crystal, space group, method, remark, ΔH_mix relative to Sr5Nb4O15 (P-3m1) and Sr5V4O15 (P-3m1) [meV per atom]
Sr5Nb2V2O15, P3m1, PET-OMAD-S (machine-learned potential), doubtful: the cell and its end members may not have kept one structure, 7.48